Calculated properties

Ba4Zr3TiO12 (P4/mmm), (101) surface, ending in half a plane of BaO over ZrO2 and BaO, from the bulk band edges / HSE06 / IP 5.21 eV
BaMg2O3 (Immm), (101) surface, ending in half a plane of Ba over O, from the bulk band edges / HSE06 / IP 3.90 eV